Computed values

AgCdScY (F$\bar{4}$3m, cubic)
functional: DFT (PBEsol)
lowest ω$_{opt}$(Γ) (< 0 if imaginary): 65.93 cm^-1

ordered Ge$_{0.7}$Si$_{0.3}$ (R3m, rhombohedral), biaxially strained by +0.8% in the (11$\bar{2}$0) plane
functional: DFT (r2SCAN)
average volume per atom: 22.2 Å³ per atom